{"compound": "bare TiN(100) vs. amorphous SiO2 (4.1 OH nm⁻²)", "system": "initial uptake of bis(cyclopentadienyl)ruthenium after the inhibitor aniline (100 Pa; a layer with a one-molecule gap in each cell wherever it stays), precursor at 10 Pa", "method": "transition-state theory on rev-vdW-DF2//r2SCAN+rVV10 (no better than guessing on published processes)", "remark": "this method missed its lab check on sticking probabilities; first steps on ideal surfaces, not a film's selectivity; one patch of a glass that a learned potential made; the slab has a lower form; this approach missed its lab check on selectivity; uptake on TiN(100) is rough", "log10(rate on TiN(100) / rate on SiO2) at 250 °C": 10.7, "log10(rate on TiN(100) / rate on SiO2) at 350 °C": 8.4}